Computed values

According to r2SCAN meta-GGA, rhombohedral ordered ScHf0.5Zr0.5 (space group R3m) has a total DOS at the Fermi energy calculated with SOC of 1.23 per eV per atom and a spin-orbit-corrected cohesive energy E_coh of 4.84 eV atom⁻¹.
At the r2SCAN meta-GGA level, orthorhombic Nb5Pt (space group Cmmm) shows a C11 of 280 GPa, a C12 of 160 GPa, a C13 of 153 GPa, a C22 of 301 GPa, a C23 of 149 GPa and a C33 of 288 GPa.